Simulation summary

| Compound | Symmetry | Case | Method | Ballistic conductance per area (across the (001) plane) [×10¹⁵ S/m²] | Ballistic conductance per area (across the (100) plane) [×10¹⁵ S/m²] | Ballistic conductance per area (across the (110) plane) [×10¹⁵ S/m²] | Ballistic conductance per area (across the (101) plane) [×10¹⁵ S/m²] | Ballistic conductance per area (across the (111) plane) [×10¹⁵ S/m²] |
|---|---|---|---|---|---|---|---|---|
| Zr2PdH2 | I4/mmm | r2SCAN structure | LAK | 0.745 | 0.786 | 0.806 | 0.800 | 0.816 |